DFT results

With DFT (PBEsol), we obtain for Cu4Pt3 [R3m] (-1% biaxial strain in the (0001) plane) a DOS near EF (about ±0.2 eV) of 0.472 states/eV per atom, an elastic strain energy of 3.488 meV/atom and an average in-plane stress (σxx + σyy)/2 (tensile > 0) of -4.365 GPa.

With DFT (PBEsol), we obtain for B20 RhGe [P213] a DOS near EF (about ±0.2 eV) of 0.268 states/eV per atom and a ΔE relative to Pnma of 33.17 meV/atom.

Calculations on Cd3SbCl3 [Pm-3m] with SCAN yield a DOS near EF (about ±0.2 eV) of 0.077 states/eV per atom.

With LDA (VWN), we obtain for GaPdMn2N [P4/mmm] (remark: not the ground state) a DOS near EF (about ±0.2 eV) of 0.633 states/eV per atom, a spin polarization P close to the Fermi level of -28.42 % and a largest single-site spin moment (m_max) of 1.862 Bohr magnetons.

Calculations on Ba4Pt [Pm-3m] (+1.5% biaxial strain in the (001) plane, other dimensions held) with r2SCAN meta-GGA yield a DOS near EF (about ±0.2 eV) of 0.762 states/eV per atom, an elastic strain energy of 3.020 meV/atom and an average in-plane stress (σxx + σyy)/2 (tensile > 0) of 0.591 GPa.

Calculations on Rh2CrCa [P4/mmm] (at 3 GPa) with OFR2 yield a DOS near EF (about ±0.2 eV) of 0.647 states/eV per atom, an average Fermi velocity of 3.704 10⁵ m/s, a spin polarization P close to the Fermi level of 28.76 % and a largest single-site spin moment (m_max) of 2.148 Bohr magnetons.

Calculations on Sn2AgCo [P-3m1] (on the lattice of CoCuSn2) with WC yield a DOS near EF (about ±0.2 eV) of 0.556 states/eV per atom and an average Fermi velocity of 6.241 10⁵ m/s.

Calculations on Ga2Cu4HfSc [P4/mmm] with rMS-RPBEl yield a DOS near EF (about ±0.2 eV) of 0.579 states/eV per atom.

Calculations on GaAl3Ir2Zr2 [Cm] with mBEEF yield a DOS near EF (about ±0.2 eV) of 0.460 states/eV per atom.

Calculations on Ga2CuPt2MnTi2 [P-4m2] with DFT (PBEsol) yield a DOS near EF (about ±0.2 eV) of 0.495 states/eV per atom, a Hill shear modulus of 58.15 GPa, a Hill-averaged Young's modulus of 158.6 GPa, a second-order elastic constant C11 of 262.1 GPa, a second-order elastic constant C12 of 135.2 GPa and a second-order elastic constant C13 of 183.7 GPa.

With SOGGA, we obtain for Ni2CoIr5 [I4/mmm] a DOS near EF (about ±0.2 eV) of 1.598 states/eV per atom, a spin polarization P close to the Fermi level of -3.90 % and a largest single-site spin moment (m_max) of 1.173 Bohr magnetons.

Calculations on Al4PtGe [P4/mmm] with r²SCAN+SOC yield a DOS near EF (about ±0.2 eV) of 0.187 states/eV per atom.

With rVV10, we obtain for SbS [P63mc] (remark: doubtful) a DOS near EF (about ±0.2 eV) of 0.766 states/eV per atom and an average Fermi velocity of 4.666 10⁵ m/s.

Calculations on GaSc3 [Pm-3m] with optPBE-vdW yield a DOS near EF (about ±0.2 eV) of 1.632 states/eV per atom, an average Fermi velocity of 1.929 10⁵ m/s, a Hill shear modulus of 36.19 GPa, a Hill-averaged Young's modulus of 91.44 GPa, a second-order elastic constant C11 of 103.8 GPa and a second-order elastic constant C12 of 44.69 GPa.

With vdW-DF2, we obtain for CrMo6V [Cmmm] a DOS near EF (about ±0.2 eV) of 0.686 states/eV per atom.

With MS-B86bl, we obtain for VSnS4 [P-3m1] a DOS near EF (about ±0.2 eV) of 0.356 states/eV per atom, a spin polarization P close to the Fermi level of 92.91 % and a largest single-site spin moment (m_max) of 1.339 Bohr magnetons.

With r²SCAN-L, we obtain for BiTiZr2 [Cmcm] a DOS near EF (about ±0.2 eV) of 1.098 states/eV per atom.

Calculations on HfNb4C5 [R-3m] with DFT-LDA yield a DOS near EF (about ±0.2 eV) of 0.285 states/eV per atom.

With DFT (PBEsol), we obtain for CuNb2 [P63/mmc] (at 20 GPa) a DOS near EF (about ±0.2 eV) of 0.824 states/eV per atom.

With DFT-LDA, we obtain for MnP-type MoAs a DOS near EF (about ±0.2 eV) of 0.599 states/eV per atom.

With DFT (PBEsol), we obtain for TiWSr2O6 [C2/m] (-0.8% uniaxial strain along [100]) a DOS near EF (about ±0.2 eV) of 0.274 states/eV per atom, an elastic strain energy of 0.576 meV/atom and a uniaxial stress (tension positive) of -1.885 GPa.

Calculations on VWCN [P3m1] with LAK yield a DOS near EF (about ±0.2 eV) of 0.537 states/eV per atom.

Calculations on CrTe2 [Pnnm] (-0.5% biaxial strain in the (001) plane) with OFR2 (remark: not the ground state) yield a DOS near EF (about ±0.2 eV) of 0.482 states/eV per atom and a largest single-site spin moment (m_max) of 2.543 Bohr magnetons.

Calculations on Sn2Cu3Pd3 [Pmmm] (on the lattice of Ni3Cu3Sn2) with WC yield a DOS near EF (about ±0.2 eV) of 0.355 states/eV per atom.

With rMS-RPBEl, we obtain for ZnAg4Sr [P-6m2] (remark: doubtful) a DOS near EF (about ±0.2 eV) of 0.448 states/eV per atom.

With DFT-LDA, we obtain for TlMg5Ag4 [P4/mmm] (+4.5% biaxial strain in the (001) plane, other dimensions held) a DOS near EF (about ±0.2 eV) of 0.316 states/eV per atom.

With DFT (PBEsol), we obtain for AlAg4Mg3 [I4/mmm] a DOS near EF (about ±0.2 eV) of 0.224 states/eV per atom.

With MS-PBEl, we obtain for Pd2Se3 [R-3] (on the lattice of Pd2Te3) a DOS near EF (about ±0.2 eV) of 0.485 states/eV per atom.

With MS2, we obtain for Cr3Re4 [I4/mmm] a DOS near EF (about ±0.2 eV) of 0.917 states/eV per atom.

Calculations on TiSnS2Se2 [P-3m1] with r²SCAN-L yield a DOS near EF (about ±0.2 eV) of 0.111 states/eV per atom.

With DFT (PBEsol), we obtain for W2GeSn3 [Cm] a DOS near EF (about ±0.2 eV) of 0.318 states/eV per atom.

Calculations on TiFeCoGe [F-43m] with DFT (PBEsol) yield a DOS near EF (about ±0.2 eV) of 0.523 states/eV per atom, an average Fermi velocity of 2.137 10⁵ m/s, a spin polarization P close to the Fermi level of 96.71 %, a Hill shear modulus of 80.48 GPa, a Hill-averaged Young's modulus of 215.4 GPa and a second-order elastic constant C11 of 282.0 GPa.